Relaxed structures from a DFT study of the reaction HCOOH* → HCO* + OH* on Ru(10-15) precovered with 2.2 tmm per nm²

They can include metastable forms and reference structures, such as a clean host or a free molecule. Learned potentials proposed many of the starting structures, and made any amorphous part.

A slab (C12H18Ru80), relaxed in rev-vdW-DF2 with the first 40 atoms held:
110
Lattice="12.5651 0 0 -1.1695 10.7792 0 0 0 22.5" pbc="T T F"
Ru 6.883 0.747 6
Ru 6.591 3.442 6
Ru 6.299 6.136 6
Ru 6.006 8.831 6
Ru 0.308 0.034 6.134
Ru 0.016 2.728 6.134
Ru -0.276 5.423 6.134
Ru -0.569 8.118 6.134
Ru 4.544 1.856 6.804
Ru 4.252 4.551 6.804
Ru 3.96 7.246 6.804
Ru 3.667 9.941 6.804
Ru 10.535 1.143 6.937
Ru 10.242 3.838 6.937
Ru 9.95 6.533 6.937
Ru 9.657 9.227 6.937
Ru 2.498 0.271 7.607
Ru 2.205 2.966 7.607
Ru 1.913 5.661 7.607
Ru 1.621 8.355 7.607
Ru 8.196 2.252 7.741
Ru 7.903 4.947 7.741
Ru 7.611 7.642 7.741
Ru 7.318 10.337 7.741
Ru 0.159 1.381 8.411
Ru -0.134 4.075 8.411
Ru -0.426 6.77 8.411
Ru -0.718 9.465 8.411
Ru 6.149 0.667 8.544
Ru 5.857 3.362 8.544
Ru 5.564 6.057 8.544
Ru 5.272 8.752 8.544
Ru 10.385 2.49 9.214
Ru 10.092 5.185 9.214
Ru 9.8 7.88 9.214
Ru 9.508 10.574 9.214
Ru 3.81 1.777 9.348
Ru 3.518 4.471 9.348
Ru 3.225 7.166 9.348
Ru 2.933 9.861 9.348
Ru 8.348 0.906 10.006
Ru 8.051 3.604 10.007
Ru 7.758 6.295 10.016
Ru 7.469 8.984 10.009
Ru 1.767 0.188 10.124
Ru 1.479 2.888 10.126
Ru 1.179 5.582 10.12
Ru 0.889 8.277 10.129
Ru 6.007 2.012 10.788
Ru 5.707 4.713 10.775
Ru 5.413 7.4 10.775
Ru 5.125 10.105 10.787
Ru 11.678 3.979 10.921
Ru 11.383 6.692 10.895
Ru 11.09 9.403 10.927
Ru 11.972 1.286 10.959
Ru 3.632 3.132 11.642
Ru 3.344 5.821 11.616
Ru 3.05 8.501 11.641
Ru 3.924 0.422 11.654
Ru 9.626 2.414 11.72
Ru 9.342 5.098 11.731
Ru 9.054 7.796 11.729
Ru 8.742 10.484 11.719
Ru 1.593 1.564 12.323
Ru 1.286 4.192 12.316
Ru 0.713 9.626 12.32
Ru 0.972 6.93 12.385
Ru 7.555 0.826 12.471
Ru 7.263 3.485 12.456
Ru 7.002 6.21 12.524
Ru 6.667 8.934 12.453
Ru 11.903 2.668 13.105
Ru 11.514 5.315 13.099
Ru 11.22 8.03 13.104
Ru 5.323 1.923 13.216
Ru 4.439 10.04 13.214
Ru 11.019 10.754 13.177
Ru 4.968 4.6 13.256
Ru 4.685 7.366 13.258
C 1.396 6.997 14.533
C 7.55 6.274 14.634
H 8.498 10.777 14.657
H 8.214 5.428 14.844
H 2.121 6.205 14.761
H 8.017 7.245 14.844
H 1.77 8 14.777
C 9.559 10.583 14.835
C 11.124 2.301 15.043
C 0.031 6.726 14.955
C 11.584 0.917 15.129
H 10.034 2.427 15.085
C -0.411 5.367 15.134
C 6.176 6.128 15.074
C 0.42 0.601 15.173
C 11.678 7.824 15.177
H 1.133 1.424 15.272
H 0.381 4.64 15.342
C 5.622 4.804 15.276
C 5.36 7.308 15.28
H 9.776 9.616 15.292
H 6.347 4.027 15.544
H -0.412 8.733 15.55
H 5.907 8.219 15.552
H 11.652 2.986 15.715
H 11.249 5.227 15.741
H 10.759 7.559 15.719
H -0.427 10.456 15.651
H 4.701 4.761 15.877
H 4.446 7.157 15.875
